DFT results

Al2PN (P-4m2) by PET-OMAD-S (machine-learned potential) => enthalpy of formation -0.8 eV atom⁻¹
GeSiO4 (P21) by PBE => enthalpy of formation -2.1 eV atom⁻¹